ZrPtNiZn [I-4m2] was studied in DFT-HSE06, where its density of states within about 0.2 eV of the Fermi level equals 0.505 states/eV per atom and its mean Fermi velocity equals 5.742 10⁵ m/s.